Calculations on a Si atom (bonded to 1 O at 1.65 Å and 3 Si at 2.33 to 2.38 Å; bonded to the added O; 0.8 Å into the Si from the interface) at interstitial O (charge 0; 0.7 Å into the Si from the interface) in a stack of SiO2/Si(110) with HSE06 (remark: one small model of the interface) yield an intrinsic-atomic-orbital (IAO) charge of Si (ground state) of 0.37 e.
With HSE06, we obtain for a Si atom (bonded to 4 O at 1.57 to 1.68 Å; 2.8 Å from the defect's centre; 1.0 Å into the amorphous SiO2 from the interface) at an O vacancy with added F (charge +1; 0.4 Å into the orthorhombic Hf0.5Zr0.5O2 from the interface) in a stack of Hf0.5Zr0.5O2 (orthorhombic, (100) orientation) on SiO2 (amorphous) (remark: one small model of the interface; the alloy is an ordered stand-in) an intrinsic-atomic-orbital (IAO) charge of Si (ground state) of 1.77 e.
Calculations on an added Si atom (bonded to 3 N at 1.78 to 1.79 Å; 1.0 Å into the GaN from the interface at the Ga face (0001) of GaN) at a Ga dangling bond (backed by three N) with Si in place of the Ga (charge +1; spin moment 1 μB; 1.0 Å into the GaN from the interface at the Ga face (0001) of GaN) in a stack of Al2SiO5 film on the GaN(0001) substrate with HSE06 (remark: one small model of the interface) yield an intrinsic-atomic-orbital (IAO) charge of Si (ground state) of 1.11 e.